First-principles data

crystal; space group; system; theory; remark; result
triclinic Sc₂Hf₅O₁₃; P1̄; -; r2SCAN+rVV10; -; magnetization M 0.00 Bohr magnetons per atom
monoclinic Cu₃PSe₂S₂; C2; hydrogen at an interstitial site; r2SCAN, against HSE06's band edges; -; "donor depth below Ec 0.78 eV; deepest defect level measured from the nearest band edge 0.69 eV; acceptor ionization energy ΔEA from the valence band edge 0.69 eV; E_f(H_i⁺, EF = E_VBM) 1.09 eV"
rhombohedral CaSn(BO₃)₂; R3̄; (101̄7) face; r2SCAN+rVV10; -; γ_surf 1.22 J m⁻²
orthorhombic Cs₃RbHfO₄; Ima2; -; r2SCAN+rVV10; -; heat of formation -2.18 eV atom⁻¹
rhombohedral KAlSi₃CS₆; R3m; -; evGW0; -; theoretical E_gap 3.61 eV
triclinic YZr₄O₉; P1; (120) face; r2SCAN+rVV10; may be polar; γ_surf 1.22 J m⁻²
monoclinic Cu₂ZnSiTeSe₃; Cm; -; DFT-r2SCAN; -; bulk modulus K 67 GPa
Sr3Zn2As2S2; R-3m; -; r2SCAN+rVV10; -; heat of formation -1.56 eV atom⁻¹
tetragonal In₄PbBi₃; I4/mcm; (100) face; r2SCAN+rVV10; -; vacuum work function 4.01 eV
monoclinic LiZnBeAlS₄; Pc; -; r2SCAN, without spin-orbit coupling, over all directions; -; electron effective mass 0.33 m_0
triclinic La₈PdTa₆MoO₃₂; P1; (011̄) face; DFT-r2SCAN; may be polar; γ_surf 1.21 J m⁻²
cubic ScCu₄Al; F4̄3m; -; DFT-r2SCAN; -; magnetization M 0.00 Bohr magnetons per atom